First-principles data

formula	space group	case	functional	remark	result
AuNi	R-3m, no. 166	-	DFT-LDA	-	density of states within about 0.2 eV of the Fermi level 1.304 states/eV per atom; mean Fermi velocity 2.838 10⁵ m/s; spin polarisation near the Fermi level -60.26 %; largest spin moment on one atom 0.356 μB
Ba3Si2Ge2	Immm, no. 71	-	DFT (PBEsol)	-	density of states within about 0.2 eV of the Fermi level 0.588 states/eV per atom; shear modulus (Hill average) 22.42 GPa; Young's modulus (Hill average) 57.00 GPa; Poisson's ratio (Hill average) 0.271; longitudinal speed of sound in a polycrystal 3.717 km/s; transverse speed of sound in a polycrystal 2.083 km/s
Al5TaTi4	P4/mmm, no. 123	+0.8% biaxial strain in the (001) plane	DFT (r2SCAN)	-	density of states within about 0.2 eV of the Fermi level 0.725 states/eV per atom; energy relative to the unstrained cell 1.204 meV/atom; mean in-plane stress, positive in tension 1.776 GPa
ordered ScZn2.5Hg0.5	Amm2, no. 38	-	DFT (PBEsol)	-	density of states within about 0.2 eV of the Fermi level 0.490 states/eV per atom
Ir3Cu2	R-3m	-	BLYP	-	density of states within about 0.2 eV of the Fermi level 0.930 states/eV per atom
Ga4CuRu3	R-3m, no. 166	-	AM05	-	density of states within about 0.2 eV of the Fermi level 0.278 states/eV per atom
SmPd3B	Pm-3m	-	DFT (PBEsol)	-	density of states within about 0.2 eV of the Fermi level 3.631 states/eV per atom; spin polarisation near the Fermi level 78.76 %; elastic constant C11 203.9 GPa; elastic constant C12 112.4 GPa; elastic constant C44 -10.49 GPa; largest spin moment on one atom 5.375 μB
Al2Mo5C2N	R-3m, no. 166	at 10 GPa	MS2	-	density of states within about 0.2 eV of the Fermi level 0.891 states/eV per atom
Cu2NiTi	P2_1/m, no. 11	+0.5% biaxial strain in the (001) plane	SG4	-	density of states within about 0.2 eV of the Fermi level 0.684 states/eV per atom
PdSr3	P6_322, no. 182	-	DFT (r2SCAN)	doubtful: the average over energy may be far from the value at the Fermi level itself, and can even change the other way	density of states within about 0.2 eV of the Fermi level 0.583 states/eV per atom
V2ReS6	Cm	on the lattice of Ta2ReS6	rev-vdW-DF2	-	density of states within about 0.2 eV of the Fermi level 0.447 states/eV per atom
BaLaMn2S5	P4/mmm	+0.75% biaxial strain in the (001) plane	DFT (r2SCAN)	-	density of states within about 0.2 eV of the Fermi level 0.149 states/eV per atom; spin polarisation near the Fermi level 88.46 %; largest spin moment on one atom 3.957 μB